Simulation summary

Q: What does r2SCAN ΔSCF on r2SCAN+rVV10 geometries give for a C atom (bonded to 3 H and C; one of 4 alike) of intact adsorbed Zr(OEt)4 on SiO2(101) (α-cristobalite, single SiOH: 4.9 nm⁻²) (coverage = 0.61/nm2) (remark: not checked against measurements)?
A: The core-level C 1s binding-energy shift (relative to C bonded to 3 H and C in gaseous Zr(OEt)4) is -0.16 eV, the initial-state part of the C 1s shift (relative to C bonded to 3 H and C in gaseous Zr(OEt)4) is 0.37 eV and the final-state (screening) part of the C 1s shift (relative to C bonded to 3 H and C in gaseous Zr(OEt)4) is -0.53 eV.

Q: What does RPBE ΔSCF on r2SCAN+rVV10 geometries give for a C atom (in C2H5; bonded to 2 H and C, and to Al of the surface) of reacted GaEt3 (split into C4H10Ga (on Al) and C2H5 (on Al)) on bare Al(111) (coverage 0.91 per nm²) (remark: not checked against measurements; other products may be lower)?
A: The core-level C 1s binding-energy shift (relative to C bonded to 2 H, C and Ga in gaseous GaEt3, after adding the adsorbate-free surface's work function) is -2.26 eV.

Task: estimate the HSE06 ΔSCF on r2SCAN+rVV10 geometries result for a C atom (bonded to H and 2 C, and to Si of the surface) of intact adsorbed RuCp2 on clean Si0.5Ge0.5(100)-p(2×2) with buckled dimers (coverage = 0.82/nm2) (remark: not checked against measurements; one random arrangement of the alloy; partly dissociated, with a bond stretched by over 18%).
Answer: core-level C 1s binding-energy shift (relative to C bonded to H, 2 C and Ru in gaseous RuCp2) -0.89 eV

Task: estimate the PBEsol ΔSCF on r2SCAN geometries result for the S_As-C_As complex in zincblende GaAs (charge 0, atom: C with 4 Ga at 2.02 to 2.06 Å, part of the defect) (remark: such values missed their lab check; one k-point can split like atoms by about 0.3 eV).
Answer: ΔE_B(C 1s) relative to C_As (q = -1) 0.28 eV

Q: What does r2SCAN ΔSCF on r2SCAN+rVV10 geometries give for a C atom (in C3H8AlO2; bonded to H, O and 2 C) of the adsorbed product of the step O-AlMe(OiPr)* + H2O → O-Al(OH)(OiPr)* + CH4 (earlier: AlMe2(OiPr) monomer binds at O-H and loses Me as CH4) on hydroxylated monoclinic HfO2(-111) surface (2.3 terminal OH/nm², 2.3 bridging OH/nm²) (coverage = 0.76/nm2) (remark: not checked against measurements; the product may have lower forms)?
A: The chemical shift of the C 1s binding energy against C with H, O and 2 C neighbours in a free dimethylaluminium isopropoxide (DMAI) molecule is -0.31 eV, the initial-state part of the C 1s shift (relative to C bonded to H, O and 2 C in gaseous AlMe2(OiPr)) is 0.74 eV and the C 1s final-state (relaxation) shift relative to C bonded to H, O and 2 C in gas-phase DMAI is -1.05 eV.

Task: estimate the PBEsol ΔSCF on r2SCAN+rVV10 geometries result for a C atom (bonded to H and 2 C; one of 3 alike) of intact adsorbed pyridine on bare a-InGaZnO4 (coverage = 0.86/nm2) (remark: not checked against measurements; one small patch, and a learned potential made the glass).
Answer: shift in C 1s binding energy relative to C with H and 2 C neighbours in gas-phase pyridine, averaged over 3 such atoms 0.54 eV

Q: What does PBEsol ΔSCF on r2SCAN+rVV10 geometries give for a C atom (in CHF2; bonded to H and 2 F, and to O of the surface) of reacted CF2 (turned into CHF2 (with H from the slab, on O)) on 4H-SiC(0001), with one OH on each top Si atom (coverage 1.02 per nm²) (remark: not checked against measurements; an idealized termination; other products may be lower)?
A: The ΔE_B(C 1s) relative to C bound to 2 F in CF2(g) is -2.60 eV.

Q: What does RPBE ΔSCF on r2SCAN+rVV10 geometries give for a C atom (in C6H6N; bonded to H and 2 C, and to W of the surface; C-C 1.43 to 1.46 Å, C-surface W 2.49 Å) of the adsorbed product of the step aniline → NHPh* + H* (aniline dissociates at a bond to H) on W(110) (clean surface) (coverage = 0.88/nm2) (remark: not checked against measurements; the product may have lower forms)?
A: The core-level C 1s binding-energy shift (relative to C bonded to H and 2 C in gaseous aniline, C-C 1.39 to 1.40 Å, after adding the adsorbate-free surface's work function) is -0.60 eV.